Computed values

We ran PBEsol on rescaled r²SCAN geometries on the bound Cl–vacancy pair, with the vacancy on the Al site, in Ti2AlN (P63/mmc) (Cl next to 3 Ti, including the vacancy's formation, Cl taken from Cl2 gas, removed Al referred to the pure element) (remark: not checked against measurements) and found that its solution energy (without zero-point energy) is 1.24 eV and its solution energy (with zero-point energy from r2SCAN) is 1.27 eV.

We ran PBEsol on r²SCAN geometries on substitutional Sb on the Al site (Sb_Al) in RhAl (Pm-3m) (rich limits set by the pure elements or spontaneous vacancies, ignoring other compounds) (remark: not checked against measurements) and found that its solution energy (Rh-rich, Sb from bulk Sb) is 0.91 eV and its solution energy (Al-rich, Sb from bulk Sb) is 2.84 eV.

We ran optB86b-vdW on r²SCAN geometries on substitutional Y on the Al site (Y_Al) in RuAl (Pm-3m) (remark: not checked against measurements) and found that its solution energy (against bulk Y and bulk Al) is 1.70 eV.

We ran PBEsol on r²SCAN geometries on the Li interstitial (Li_i) in Nb2N (P-31m) (remark: not checked against measurements) and found that its solution energy (against bulk Li) is 3.65 eV.

We ran PBEsol on rescaled r²SCAN geometries on Br trapped at a vacancy of Si in Mo3Si (Pm-3n) (Br next to 12 Mo, including the vacancy's formation, Br taken from HBr with release of H2, removed Si referred to the pure element) (remark: not checked against measurements) and found that its solution energy (without zero-point energy) is 5.61 eV and its solution energy (with zero-point energy from r2SCAN) is 5.60 eV.

We ran r²SCAN on r²SCAN+rVV10 geometries on one NH3 molecule in silicon-rich amorphous SiN:H network in which H makes up 13% of the atoms (Si52N56H16 cell) (at one cell's lowest site, centred 1.14 Å from the nearest atom of the undisturbed glass, closest contact H to N 1.72 Å) (remark: not checked against measurements; the glass is a bond-switching model; bonds of the glass change; for the intact gas, which may also react with the glass) and found that its solution energy (from the free gas, negative if bound) is 2.12 eV.

When one triplet O2 molecule in vitreous Ta2O5 (at one cell's lowest site, centred 2.45 Å from the nearest atom of the undisturbed glass, closest contact O to O 2.60 Å) is calculated with PBE0-D3(BJ) on r²SCAN+rVV10 geometries (remark: not checked against measurements; a learned potential made the glass; the search can miss sites where the gas takes an electron or reacts), the solution energy (from the free gas, negative if bound) is 0.23 eV.

When substitutional Ir on the Co site (Ir_Co) in CoSi2 (Fm-3m) is calculated with optB86b-vdW on r²SCAN geometries (remark: not checked against measurements), the solution energy (against bulk Ir and bulk Co) is 0.21 eV.

We ran DFT (r2SCAN) on substitutional Ir on the C site (Ir_C) in TaC (Fm-3m) (rich limits set by the pure elements or spontaneous vacancies, ignoring other compounds) (remark: not checked against measurements) and found that its solution energy (Ta-rich, Ir from bulk Ir) is 4.30 eV and its solution energy (C-rich, Ir from bulk Ir) is 4.93 eV.

We ran DFT (r2SCAN) on interstitial Mg in Ni3Si (Pm-3m) (remark: not checked against measurements; it pushes an atom of Ni off its site) and found that its solution energy (against bulk Mg) is 4.17 eV.

We ran optB86b-vdW on r²SCAN geometries on the Co interstitial (Co_i) in IrSi (Pnma) (remark: not checked against measurements) and found that its solution energy (against bulk Co) is 0.72 eV.

We ran r²SCAN+rVV10 on r²SCAN geometries on an extra Ni atom in amorphous Si4O5N2 (charge +1, Fermi level at mid-gap, mean over cells' lowest sites) (remark: not checked against measurements; a learned potential made the glass) and found that its solution energy (against bulk Ni) is 1.81 eV and its solution energy (against a free Ni atom) is -3.04 eV.

We ran r²SCAN+rVV10 on r²SCAN geometries on an extra Rh atom in amorphous SiOₓ with x = 1.75 (charge -1, Fermi level at mid-gap, mean over cells' lowest sites) (remark: not checked against measurements; the glass is a bond-switching model) and found that its solution energy (against bulk Rh) is 2.68 eV and its solution energy (against a free Rh atom) is -3.11 eV.

We ran DFT (r2SCAN) on a-SiO2 (1 OH : 6 Si) with a single Ir interstitial (charge +1, Fermi level at mid-gap, mean over cells' lowest sites) (remark: not checked against measurements; the glass is a bond-switching model; the glass settled further in some cells) and found that its solution energy (against bulk Ir) is 4.77 eV and its solution energy (against a free Ir atom) is -2.33 eV.

When substitutional Pt on the Ni site (Pt_Ni) in Ni2Al3 (P-3m1) is calculated with RPBE on r²SCAN geometries (remark: not checked against measurements), the solution energy (against bulk Pt and bulk Ni) is -0.80 eV.

When Ge on C's site in NbC (Fm-3m) is calculated with DFT (r2SCAN) (remark: not checked against measurements), the solution energy (against bulk Ge and diamond) is 3.73 eV.

We ran PBEsol on r²SCAN geometries on substitutional Os on the Mo site (Os_Mo) in MoN (Pnma) (rich limits set by the pure elements or spontaneous vacancies, ignoring other compounds) (remark: not checked against measurements; the perfect host can distort, which makes this less sure) and found that its solution energy (Mo-rich, Os from bulk Os) is 2.63 eV and its solution energy (N-rich, Os from bulk Os) is 1.56 eV.

We ran RPBE on r²SCAN geometries on substitutional Cr on the Ti site (Cr_Ti) in Ti5Si3 (P63/mcm) (the lowest of the inequivalent sites, rich limits set by the pure elements or spontaneous vacancies, ignoring other compounds) (remark: not checked against measurements) and found that its solution energy (Ti-rich, Cr from bulk Cr) is 0.48 eV and its solution energy (Si-rich, Cr from bulk Cr) is -0.72 eV.

When substitutional Au on the C site (Au_C) in HfC (Fm-3m) (rich limits set by the pure elements or spontaneous vacancies, ignoring other compounds) is calculated with optB86b-vdW on r²SCAN geometries (remark: not checked against measurements), the solution energy (Hf-rich, Au from bulk Au) is 3.03 eV and the solution energy (C-rich, Au from bulk Au) is 4.44 eV.

We ran RPBE on r²SCAN geometries on substitutional Os on the N site (Os_N) in NbN (P-6m2) (rich limits set by the pure elements or spontaneous vacancies, ignoring other compounds) (remark: not checked against measurements; may not be converged with the cell's size) and found that its solution energy (Nb-rich, Os from bulk Os) is 7.96 eV and its solution energy (N-rich, Os from bulk Os) is 9.87 eV.

When substitutional Bi on the Ta site (Bi_Ta) in Ta2N (P-31m) (rich limits set by the pure elements or spontaneous vacancies, ignoring other compounds) is calculated with optB86b-vdW on r²SCAN geometries (remark: not checked against measurements), the solution energy (Ta-rich, Bi from bulk Bi) is 5.32 eV and the solution energy (N-rich, Bi from bulk Bi) is 3.78 eV.

When an extra Co atom in amorphous Ga2O3 (charge +3, Fermi level at mid-gap, mean over cells' lowest sites) is calculated with DD-PBE0 on r²SCAN geometries (remark: not checked against measurements; a learned potential made the glass), the solution energy (against a free Co atom) is -5.24 eV.

We ran PBEsol on r²SCAN geometries on substitutional Nb on the Si site (Nb_Si) in TiSi2 (Cmcm) (the lowest of the inequivalent sites) (remark: not checked against measurements) and found that its solution energy (against bulk Nb and bulk Si) is 1.23 eV.

When substitutional Mg on the Ru site (Mg_Ru) in Ru2Al3 (I4/mmm) is calculated with RPBE on r²SCAN geometries (remark: not checked against measurements), the solution energy (against bulk Mg and bulk Ru) is 1.94 eV.

When substitutional Sn on the C site (Sn_C) in TiC (Fm-3m) (rich limits set by the pure elements or spontaneous vacancies, ignoring other compounds) is calculated with optB86b-vdW on r²SCAN geometries (remark: not checked against measurements), the solution energy (Ti-rich, Sn from bulk Sn) is 5.65 eV and the solution energy (C-rich, Sn from bulk Sn) is 6.51 eV.

When substitutional Sn on the Ta site (Sn_Ta) in TaN (P-6m2) (rich limits set by the pure elements or spontaneous vacancies, ignoring other compounds) is calculated with RPBE on r²SCAN geometries (remark: not checked against measurements), the solution energy (Ta-rich, Sn from bulk Sn) is 4.96 eV and the solution energy (N-rich, Sn from bulk Sn) is 3.08 eV.

When substitutional vanadium on the Ru site in RuSi (Pm-3m) is calculated with RPBE on r²SCAN geometries (remark: not checked against measurements; the lone guest isn't fully relaxed), the solution energy (against bulk V and bulk Ru) is 1.01 eV.

When an extra Y atom in organosilicate glass (SiCOH) with CH2 as a quarter of its bridges (charge +1, Fermi level at mid-gap, mean over cells' lowest sites) is calculated with r²SCAN+rVV10 on r²SCAN geometries (remark: not checked against measurements; the glass is a bond-switching model), the solution energy (against bulk Y) is -0.69 eV and the solution energy (against a free Y atom) is -5.02 eV.

We ran RPBE on rescaled r²SCAN geometries on N trapped at a vacancy in Ag (Fm-3m) (N next to 5 Ag, including the vacancy's formation, N taken from N2 gas) (remark: not checked against measurements; a site further from the vacancy may bind it more) and found that its solution energy (without zero-point energy) is 4.03 eV and its solution energy (with zero-point energy from r2SCAN) is 4.02 eV.

When substitutional Ag on the Os site (Ag_Os) in OsAl (Pm-3m) is calculated with DFT (r2SCAN) (remark: not checked against measurements), the solution energy (against bulk Ag and bulk Os) is 0.54 eV.